Calculated properties

Compound & Space group & System & Method & Result \\
\hline
Ge4STe3 & R3m, no. 160 & - & GGA-PBEsol & unit cell dimension a 8.177 angstrom; unit cell dimension c 10.35 angstrom; density 5.863 g/cm³; average nearest-neighbor distance 2.662 angstrom \\
Hf2NbMo3 & R-3m, no. 166 & -2% biaxial strain in the (0001) plane & r2SCAN meta-GGA & unit cell dimension a 5.244 angstrom; unit cell dimension c 13.59 angstrom; density 11.36 g/cm³; average nearest-neighbor distance 2.793 angstrom; d_min(Nb–first shell) 2.724 angstrom; maximum distance from Nb to its first-shell neighbors 2.724 angstrom \\